Simulation summary

SevenNet-0 (machine-learned potential) run on AgZn₂InS₄ (I4̄2m) finished: Voigt–Reuss–Hill shear modulus = 20.53 GPa, E_VRH = 55.25 GPa, elastic stiffness constant C11 = 74.88 GPa, elastic stiffness constant C12 = 50.29 GPa, elastic stiffness constant C13 = 51.54 GPa, elastic stiffness constant C33 = 81.93 GPa
DFT (PBEsol) run on NiFe (P6̄m2), +3% shear strain between [1-100] and [0001] finished: net magnetic moment μ = 1.54 μB per atom; vs observed: unstrained Fe0.5Ni0.5 (alloy, Fm-3m): saturation moment per atom = 1.56 μB (single crystal, 300 K, disordered, volume magnetization)
DFT (PBE) run on Ta₂InC (P6₃/mmc) finished: density = 12.88 g/cc, average nearest-neighbor distance ⟨d_NN⟩ = 2.400 angstrom, lattice parameter along the a axis = 3.169 angstrom, lattice parameter c = 14.49 angstrom, mean distance between the tantalum site and the 3 closest atoms = 2.187 angstrom
PBE+D3(BJ) run on HfVSe₄ (P2/m), on the lattice of HfTaSe4 finished: density of states N(E) averaged over approximately E_F ± 0.2 eV = 0.469 states/eV per atom, spin polarization near the Fermi level = 74.83 %, maximum local spin moment = 1.252 μ_B, free-carrier plasma energy averaged over all directions = 1.986 eV, mean ρ_0 × λ over crystal directions = 43.59 10⁻¹⁶ Ω m²